Task: estimate the r²SCAN result for CaLa in Pmmn.
Answer: net spin moment 0.00 Bohr magnetons per atom

Q: What does r2SCAN+rVV10 give for RbNpSeS in R3m?
A: The net spin moment is 1.00 Bohr magnetons per atom.

Q: What does r2SCAN+rVV10 give for Np2O3Cl4 in P-1?
A: The net spin moment is 0.00 Bohr magnetons per atom.

Q: What does r²SCAN give for La<sub>3</sub>N<sub>2</sub>Se in Cmcm?
A: The net spin moment is 0.15 Bohr magnetons per atom.

Task: estimate the r²SCAN result for PaPuZr<sub>2</sub>N<sub>4</sub> in P2/m.
Answer: net spin moment 0.00 Bohr magnetons per atom

Q: What does r²SCAN give for Mn<sub>4</sub>ZnGaC<sub>2</sub> in P-6m2?
A: The net spin moment is 0.00 Bohr magnetons per atom.

Q: What does r²SCAN give for monoclinic Ba2EuAlO5 in P2_1?
A: The net spin moment is 0.67 Bohr magnetons per atom.

Task: estimate the r2SCAN+rVV10 result for Nb<sub>3</sub>BrCl<sub>7</sub> in Cm.
Answer: net spin moment 0.09 Bohr magnetons per atom

Task: estimate the r²SCAN result for Ca<sub>2</sub>Ir<sub>2</sub>Zn in Immm.
Answer: net spin moment 0.00 Bohr magnetons per atom

Task: estimate the r²SCAN result for La<sub>6</sub>Pt<sub>4</sub>Bi in Cmcm.
Answer: net spin moment 0.06 Bohr magnetons per atom

Task: estimate the r2SCAN+U result for trisodium hexafluoromanganate in P2<sub>1</sub>/c.
Answer: net spin moment 0.40 Bohr magnetons per atom

Task: estimate the r²SCAN result for Mg<sub>2</sub>PaOsO<sub>8</sub> in Cmmm.
Answer: net spin moment 0.00 Bohr magnetons per atom